Calculated properties

As measured, PtSe2 (1T, P-3m1) has a band gap of 0.62 eV (film, bilayer, scanning tunneling spectroscopy). LDA predicts that 1T-PtSe₂ has a calculated band gap of 0.0 eV.
PBE gives the (010) facet of Sc₂Se₃ (Pnma, No. 62) (5.7 Å thin film) a mean nearest-neighbour distance of 2.615 Å, a film thickness (nucleus to nucleus) of 6.342 Å and a shortest nearest-neighbor distance of 2.538 Å.
PBE gives the (110) facet of rock-salt SrS (Fm-3m, No. 225) (16.9 Å thin film) an EA of 2.0 eV.
AM05 gives a P atom occupying a Si lattice site (next to 1 C) in Si₄CGe₃ (R3m, No. 160) (1 out of 16) a density of states N(E) averaged over approximately E_F ± 0.4 eV of 0.125 states/eV per atom.
HSE06@PBE gives the (11-20) facet of NaSnN (P6₃mc, No. 186) (6.6 Å thin film) a calculated band gap of 1.4 eV.
PET-OMat-S (machine-learned potential) predicts that FeNiTe₂ (P-3m1, No. 164) has a bulk modulus B_0 of 118 GPa.
PBE predicts that a Ga atom occupying a Si lattice site in β-WSi₂ (1 out of 18) has an a of 4.640 Å, a cell length c of 6.620 Å, an average nearest-neighbor distance at the 10-coordinate dopant site of 2.663 Å and a volume change per atom of 0.724 %.
LDA predicts that Ni substituting for As in Ca4BiAs (I4mm) (1 in 5) (remark: doubtful: it includes the strain energy of another functional's geometry) has an energy of substitution of 4.2 eV.
r2SCAN predicts that Sn₂GeSi₂ (Imm2, No. 44) has an a of 4.152 Å, a unit cell dimension b of 4.206 Å and a cell length c of 29.91 Å.
PET-OMAD-S (machine-learned potential) gives Sn4As3P (Pm-3m) a cell volume per atom of 23 A^3/atom.
PBEsol gives a Cr atom occupying a Fe lattice site in FeCo₃Ni₃Ge (P4mm, No. 99) (1 out of 4) (remark: doubtful) an a of 3.504 Å, a cell length c of 6.977 Å, an average nearest-neighbor distance at the 12-coordinate dopant site of 2.444 Å and a volume change per atom of -0.300 %.
r2SCAN predicts that a Cd atom occupying an Al lattice site in zinc-blende AlN (1 out of 27) has a net spin magnetisation per cell of 1 Bohr magnetons and a maximum site-projected spin moment of 0.131 Bohr magnetons.